When the (110) facet of tetragonal Ta<sub>4</sub>Al<sub>5</sub> intermetallic (No. 139) (12.5 Å thick film) is calculated with r²SCAN+SOC, the electronic density of states near the Fermi level (within about 0.2 eV) is 0.418 states/eV per atom.
We ran optPBE-vdW on the Nb<sub>Zr</sub> defect in trigonal yttrium zirconium silicide (Y<sub>4</sub>ZrSi<sub>3</sub>) (No. 162) (substitution level 1/4) and found that its substitutional energy is 0.58 eV.
When the Bi<sub>Sb</sub> defect (next to 3 Ga and 1 In) in orthorhombic ordered In<sub>0.25</sub>Ga<sub>0.75</sub>P<sub>0.25</sub>Sb<sub>0.75</sub> (No. 38) (substitution level 1/12) is calculated with B3PW91, the calculated widest gap in the density of states around E<sub>F</sub> is 0.690 eV and the calculated occupied-unoccupied gap is 0.690 eV.
When a Ca-on-Ba substitution in 2H-BaNiO3 (P63/mmc) (on 1 of 6 sublattice sites) is calculated with HSE06 hybrid DFT, the calculated widest gap in the density of states around E<sub>F</sub> is 3.266 eV and the calculated occupied-unoccupied gap is 3.266 eV.
When the (110) facet of cubic CrIrAl<sub>2</sub> intermetallic (No. 225) (6.4 Å thick film) is calculated with DFT-LDA (remark: doubtful: it includes the strain energy of another functional's geometry), the E<sub>surf</sub> is 2.30 J/m2.
When orthorhombic barium indium arsenide (BaInAs) (No. 62) is calculated with DFT (PBEsol), the compression modulus is 38 GPa.
When a (0001)-oriented slab of Ir<sub>2</sub>In<sub>3</sub> intermetallic (approx. thickness 11 Å, Cd instead of the outermost In) is calculated with HISS, the calculated E<sub>gap</sub> is 0.00 eV.
When the Va<sub>Ru</sub>[0] defect (next to 6 La and 3 Mg) in trigonal MgLaRu intermetallic (No. 157) (27-atom supercell) is calculated with HISS, the electronic density of states near the Fermi level (within about 0.4 eV) is 0.425 states/eV per atom.